First-principles data

Q: What does r2SCAN meta-GGA give for a Zn atom (bonded to 4 O at 1.99 to 2.11 Å) in melt-quenched amorphous InGaZnO$_{4}$ (quench rate 270 K/ps) (defect-free, quenched sample 8) (remark: such values missed their lab check; a learned potential made the glass)?
A: The C_Q(⁶⁷Zn) is 33.4 MHz and the η$_{Q}$ is 0.30.